Calculated properties

With r²SCAN+rVV10, we obtain for c-BN(110) covered by β-Ta2N(10-10) a minimum distance across the interface d_min of 1.67 Å and an interface dipole potential step ΔV of -1.10 eV.
Calculations on orthorhombic AgCuS(100) covered by fluorite-type PrH2(111) with r²SCAN+rVV10 yield a minimum distance across the interface d_min of 1.72 Å and an interface dipole potential step ΔV of -1.93 eV.
With r²SCAN, we obtain for IrSi on Si(110), with segregated P an interface energy E_int of 0.92 J/m².
Calculations on P63/mmc MnTe(10-10) on I4/mcm BaTe2(112) with r²SCAN+rVV10 yield an ideal work of separation (W_sep) of 0.62 J/m², a minimum distance across the interface d_min of 3.01 Å and an interface dipole potential step ΔV of 1.22 eV.
Calculations on cubic antiperovskite Ca3PN(110) covered by fcc Cu(111) with r²SCAN+rVV10 yield a minimum distance across the interface d_min of 2.69 Å and an interface dipole potential step ΔV of 2.65 eV.
Calculations on the Ge(001)/TaPt2 interface with r²SCAN with HSE06 band edges (remark: this method failed its lab check) yield an n-SBH of 0.48 eV and a p-SBH of 0.18 eV.
With r²SCAN+rVV10 with HSE06 band edges, we obtain for the cubic ScAuSn(110)/tetragonal AgAlSe2(101) interface a ΔEv (ScAuSn relative to AgAlSe2) of 1.62 eV and a ΔEc (ScAuSn relative to AgAlSe2) of -0.53 eV.
With r²SCAN with HSE06 band edges, we obtain for the AlGaN2(0001)/V2C interface (remark: this method failed its lab check) an n-SBH of 0.56 eV and a p-SBH of 3.62 eV.
With r²SCAN+rVV10, we obtain for tetragonal Ca3BN3(110) covered by D022 NbGa3(112) (remark: this method failed a lab check: work of separation) an ideal work of separation (W_sep) of 1.18 J/m².
Calculations on the GaAs(001)/Na interface with r²SCAN with HSE06 band edges (remark: this method failed a lab check: a barrier's change between two contacts on one III–V crystal; this method failed a lab check: a barrier's change between two nitrides or other such compounds on Si or Ge) yield an n-SBH of 0.47 eV and a p-SBH of 0.75 eV.
Calculations on amorphous Sc0.8Nb0.2O1.7 on GaN with dielectric-dependent PBE0 (remark: a learned potential made the glass) yield a theoretical Eg,ins of 5.572 eV.
Calculations on Fm-3m Th(100) on Fm-3m BaTe(100) with r²SCAN+rVV10 with HSE06 band edges (remark: this method failed a lab check: a barrier's change between two metals on one substrate) yield an n-SBH of 0.05 eV and a p-SBH of 2.00 eV.